Simulation summary

formula	symmetry	system	theory	binding energy E$_{b}$ of one inserted O atom [eV]	relaxation volume Ω$_{rel}$ of an interstitial oxygen atom [Å3]	M$_{tot}$(host cell + one O atom) − M$_{tot}$(host cell) [μB]
TiFeSi	Ima2	interstitial oxygen	BEEF-vdW	1.78	5.1	-0.32
Cs$_{3}$SbO$_{4}$	P2$_{1}$/m	native oxygen interstitial	DFT-r2SCAN	-0.73	5.2	0.00
Ba$_{7}$V$_{4}$O$_{17}$	R$\bar{3}$m	native oxygen interstitial	DFT-r2SCAN	1.12	10.5	0.00
Rb$_{10}$Cd$_{2}$O$_{7}$	P$\bar{1}$	native oxygen interstitial	DFT-r2SCAN	1.24	2.6	0.00
Ruddlesden-Popper Ba2ZrO4	I4/mmm	interstitial O	DFT-r2SCAN	-0.36	9.3	0.00